DFT results

Q: What does HSE give for substitutional cadmium on the gallium site paired with substitutional cadmium on the gallium site in wurtzite gallium nitride (P6₃mc) (charge +1, spin 3/2, about C1 symmetry, nucleus: Ga with 4 N at 1.94 to 1.95 Å, 3.85 Å from the atom with the most spin, mean of 2 alike)?
A: The ⁶⁹Ga nuclear quadrupole coupling eQV_zz/h is 9.02 MHz, the EFG asymmetry parameter η is 0.50, the N↑ − N↓ in the atom's Voronoi cell is -0.002 electrons, the site-projected net spin of s character (PAW sphere) is -0.005 electrons, the PAW-sphere p spin population of the atom is -0.004 electrons and the Nd↑ − Nd↓ in the atom's PAW sphere is 0.009 electrons.